DFT results

At the DFT (r2SCAN) level, Hg4SnSe3Te2 (R3m) shows a ΔH_f of -0.17 eV atom⁻¹.

According to HSE06+BSE, orthorhombic Ba3Ti2O7 (Fmm2) has an exciton binding energy (lowest direct state) of 0.485 eV and a refractive index at 589 nm including excitonic effects of 2.307.